First-principles data

formula, symmetry, system, theory, remark, result
Sc2ZrIn, I4/mmm, "(100) surface, 6.6 Å film", HSE06 hybrid DFT, -, calculated energy gap 0.00 eV
Hf3Si2 (hafnium silicide), No. 127, "lutetium atom occupying a hafnium lattice site (4-fold site), 1 in every 24 substituted", HSEsol, -, "near-Fermi-level density of states (DOS, window half-width ≈ 0.4 eV) 0.523 states/eV per atom"
Mn2FeAs, F-43m, "(110) surface, 4.0 Å film", PBEsol+SOC, -, "near-Fermi-level density of states (DOS, window half-width ≈ 0.2 eV) 0.911 states/eV per atom; maximum atom-resolved spin moment 3.679 μ_B; magnitude of the largest atomic orbital magnetic moment 0.037 μ_B"
AuPO4, No. 82, -, DFT (PBEsol), -, single-crystal elastic constant C44 30.37 GPa; VRH Poisson's ratio 0.205; longitudinal acoustic velocity (polycrystalline average) 4.316 km/s; shear sound speed (polycrystalline) 2.630 km/s; θ_D from the mean sound velocity 372.3 K
ordered CuIn0.75Al0.25O2, No. 164, "neutral vacant indium site (site 2 of 2), 48-atom simulation cell", TASK, -, calculated widest gap in the density of states around E_F 1.096 eV; calculated E_LUMO − E_HOMO 0.000 eV
Pd2AuSnSb (palladium gold tin antimonide), No. 156, "lead atom occupying a tin lattice site, 1 in every 6 substituted", DFT-LDA, doubtful: it includes the strain energy of another functional's geometry, substitution energy E_sub 0.69 eV
PbSnSTe, No. 12, -, r2SCAN meta-GGA, doubtful: the cell's symmetry or starting geometry may have kept it from a lower structure, mean atomic volume 29.3 Å^3/atom
β-RbCrCl3, -, -, r2SCAN+rVV10, not the ground state, maximum atom-resolved spin moment 3.575 μ_B